Calculated properties

[HSE06 on r²SCAN geometries] reduced-density amorphous InGaZnO4 (ρ = 5.24 g cm⁻³), In atom (bonded to 6 O; 3.25 Å from the defect) at interstitial H (charge -1; as a hydroxyl; nearest metals Zn at 2.3 Å, Zn at 2.6 Å, In at 2.9 Å, In at 3.0 Å and In at 3.3 Å) (remark: such values missed their lab check, which had only other elements; a learned potential made the glass; metals trap two of the electrons, and in HSE06 such forms are almost never as stable as charge +1): QCC C_Q for In-115 = 229 MHz